Calculated properties

surface reaction Ir(cyclo[C(CHCH3)CHCHCHCH])(chd)(ads) → Ir(chd)(ads) + cyclo[C(CHCH3)CHCHCHCH](ads) on Ir(111), chd: 1,3-cyclohexadiene by harmonic transition-state theory on optB88-vdW//rev-vdW-DF2 (remark: the same calculation in rev-vdW-DF2 missed its lab check on barriers) -> log10(kf/s⁻¹) at 200 °C 8.8, log10(kf/s⁻¹) at 300 °C 9.8, log10(kf/s⁻¹) at 400 °C 10.5, log₁₀(k_−1/s⁻¹), reverse step, per site with θ = 1 for each reacting adsorbate, T = 300 °C 4.2
the reaction CHOH* → COH* + H* on Al-terminated Al3Ta(110) by harmonic transition-state theory on r2SCAN+rVV10//rev-vdW-DF2 (remark: the same calculation in rev-vdW-DF2 missed its lab check on barriers) -> log10(kf/s⁻¹) at 200 °C 2.5, log10(kf/s⁻¹) at 300 °C 4.5, log10(kf/s⁻¹) at 400 °C 6.0, log₁₀(k_−1/s⁻¹), reverse step, per site with θ = 1 for each reacting adsorbate, T = 300 °C 10.1
surface reaction NH3_ads → NH2_ads + H_ads on single-crystal Ru(10-11) by harmonic transition-state theory on optB88-vdW//rev-vdW-DF2 (remark: the same calculation in rev-vdW-DF2 missed its lab check on barriers) -> log10(kf/s⁻¹) at 200 °C 3.6, log10(kf/s⁻¹) at 300 °C 5.0, log10(kf/s⁻¹) at 400 °C 6.1, log₁₀(k_−1/s⁻¹), reverse step, per site with θ = 1 for each reacting adsorbate, T = 300 °C 1.6, log10 γ at 300 °C, γ = reaction probability per gas-surface collision -0.3
decomposition of adsorbed CH2CH to adsorbed CH2 and adsorbed CH on the Cu(111) surface by harmonic transition-state theory on r2SCAN+rVV10//rev-vdW-DF2 (remark: the same calculation in rev-vdW-DF2 missed its lab check on barriers) -> log10(kf/s⁻¹) at 200 °C -3.4, log10(kf/s⁻¹) at 300 °C -0.6, log10(kf/s⁻¹) at 400 °C 1.4, log₁₀(k_−1/s⁻¹), reverse step, per site with θ = 1 for each reacting adsorbate, T = 300 °C 10.2
H abstraction from adsorbed SiH3OC(CF3)(CHC(CF3)(O)), giving SiH2OC(CF3)(CHC(CF3)(O))* + H*, on Rh(211) by harmonic transition-state theory on r2SCAN+rVV10//rev-vdW-DF2 (remark: the same calculation in rev-vdW-DF2 missed its lab check on barriers; a much lower path may exist; it probably has a faster way to split; no saddle was found on the path; the slab's lower magnetic state isn't used; further bonds break past the saddle) -> log10(kf/s⁻¹) at 200 °C -11.5, log10(kf/s⁻¹) at 300 °C -6.8, log10(kf/s⁻¹) at 400 °C -3.5, log₁₀(k_−1/s⁻¹), reverse step, per site with θ = 1 for each reacting adsorbate, T = 300 °C -23.7, log10 γ at 300 °C, γ = reaction probability per gas-surface collision -0.2
reaction W(cyclo[CCHCHCHCHCH])* → W* + cyclo[CCHCHCHCHCH]* on Si-terminated tetragonal WSi2(112) by harmonic transition-state theory on r2SCAN+rVV10//rev-vdW-DF2 (remark: the same calculation in rev-vdW-DF2 missed its lab check on barriers; only an estimate, as no saddle converged) -> log10(kf/s⁻¹) at 200 °C -9.2, log10(kf/s⁻¹) at 300 °C -5.2, log10(kf/s⁻¹) at 400 °C -2.3, log₁₀(k_−1/s⁻¹), reverse step, per site with θ = 1 for each reacting adsorbate, T = 300 °C 10.3
the reaction Mo(CH3)Cl4* → MoCl4* + CH3* on Mo(321) by harmonic transition-state theory on rev-vdW-DF2 (remark: this method missed its lab check on barriers; only an estimate, as no saddle converged) -> log10(kf/s⁻¹) at 200 °C 10.7, log10(kf/s⁻¹) at 300 °C 11.1, log10(kf/s⁻¹) at 400 °C 11.3, log₁₀(k_−1/s⁻¹), reverse step, per site with θ = 1 for each reacting adsorbate, T = 300 °C 0.3
surface reaction Mo(NH3)F2(ads) → MoF2(ads) + NH3(ads) on Mo/N-terminated β-Mo2N(001) by harmonic transition-state theory on rev-vdW-DF2 (remark: this method missed its lab check on barriers) -> log10(kf/s⁻¹) at 200 °C 5.6, log10(kf/s⁻¹) at 300 °C 6.8, log10(kf/s⁻¹) at 400 °C 7.7
Ti(NH)Br3(ads) → TiBr3(ads) + NH(ads) on mixed-terminated (N/Ti) TiN(100) by harmonic transition-state theory on RPBE//rev-vdW-DF2 -> log10(kf/s⁻¹) at 200 °C -13.1, log10(kf/s⁻¹) at 300 °C -8.4, log10(kf/s⁻¹) at 400 °C -5.1, log₁₀(k_−1/s⁻¹), reverse step, per site with θ = 1 for each reacting adsorbate, T = 300 °C 5.0
TiI* -> Ti* + I* on Ti5Si3(0001) terminated by both Si and Ti by harmonic transition-state theory on r2SCAN+rVV10//rev-vdW-DF2 (remark: the same calculation in rev-vdW-DF2 missed its lab check on barriers; run without spin, with rev-vdW-DF2's change with spin added; the saddle has no imaginary mode on a rigid slab) -> log10(kf/s⁻¹) at 200 °C 11.0, log10(kf/s⁻¹) at 300 °C 11.2, log10(kf/s⁻¹) at 400 °C 11.4
reaction Al(iPr-amd)(CH3)2* → Al(iPr-amd)(CH3)* + CH3* on Al/Co-terminated CoAl(110), iPr-amd: N,N'-diisopropylacetamidinate by harmonic transition-state theory on RPBE//rev-vdW-DF2 (remark: the reactant is unbound in this method, so this means little) -> log10(kf/s⁻¹) at 200 °C 11.4, log10(kf/s⁻¹) at 300 °C 11.6, log10(kf/s⁻¹) at 400 °C 11.8
the reaction CH2C(CH2)NC(CH3)NC(CH2)CH2* → CH2C(CH)NC(CH3)NC(CH2)CH2* + H* on Ni-terminated δ-Ni2Si(100) (axes b < a < c) by harmonic transition-state theory on optB88-vdW//rev-vdW-DF2 (remark: the same calculation in rev-vdW-DF2 missed its lab check on barriers) -> log10(kf/s⁻¹) at 200 °C 4.3, log10(kf/s⁻¹) at 300 °C 5.8, log10(kf/s⁻¹) at 400 °C 6.9, log₁₀(k_−1/s⁻¹), reverse step, per site with θ = 1 for each reacting adsorbate, T = 300 °C 10.5
the reaction SiH2I* → SiH2* + I* on Mo/Si-terminated tetragonal MoSi2(110) by harmonic transition-state theory on rev-vdW-DF2 (remark: this method missed its lab check on barriers) -> log10(kf/s⁻¹) at 200 °C 10.2, log10(kf/s⁻¹) at 300 °C 10.7, log10(kf/s⁻¹) at 400 °C 11.1, log₁₀(k_−1/s⁻¹), reverse step, per site with θ = 1 for each reacting adsorbate, T = 300 °C 7.4
F atom transfer from adsorbed CH3F to the Si-terminated NiSi2(111) surface, leaving CH3* by harmonic transition-state theory on r2SCAN+rVV10//rev-vdW-DF2 (remark: the same calculation in rev-vdW-DF2 missed its lab check on barriers; a structure isn't fully relaxed) -> log10(kf/s⁻¹) at 200 °C 6.6, log10(kf/s⁻¹) at 300 °C 7.5, log10(kf/s⁻¹) at 400 °C 8.2, log₁₀(k_−1/s⁻¹), reverse step, per site with θ = 1 for each reacting adsorbate, T = 300 °C -17.6, log10 γ at 300 °C, γ = reaction probability per gas-surface collision -4.9
the reaction WO(C2H5)Cl3* → WOCl3* + C2H5* on W(110) by harmonic transition-state theory on RPBE//rev-vdW-DF2 (remark: a lower path, on which other bonds change too, may exist; only an estimate, as no saddle converged) -> log10(kf/s⁻¹) at 200 °C 1.0, log10(kf/s⁻¹) at 300 °C 2.9, log10(kf/s⁻¹) at 400 °C 4.3, log₁₀(k_−1/s⁻¹), reverse step, per site with θ = 1 for each reacting adsorbate, T = 300 °C -7.5
elementary step SiHN(CH3)2* → SiN(CH3)2* + H* on the Si-terminated (011) surface of PtSi (axes b < a < c) by harmonic transition-state theory on rev-vdW-DF2 (remark: this method missed its lab check on barriers) -> log10(kf/s⁻¹) at 200 °C 8.5, log10(kf/s⁻¹) at 300 °C 9.4, log10(kf/s⁻¹) at 400 °C 9.9, log₁₀(k_−1/s⁻¹), reverse step, per site with θ = 1 for each reacting adsorbate, T = 300 °C 7.3